DFT results

- hexagonal GaN, Ga-site vacancy (V(Ga)), charge -2, spin 1/2, about Cs symmetry, nucleus: Ga with 4 N at 1.85 to 1.98 Å, 3.86 Å from the atom with the most spin, mean of 2 alike: PBEsol on HSE06 geometries (remark: the isotropic part lacks core polarization) isotropic hyperfine parameter a(⁶⁹Ga) -14.1 MHz, b(⁶⁹Ga) (axial hf term, A∥ = a + 2b) 0.08 MHz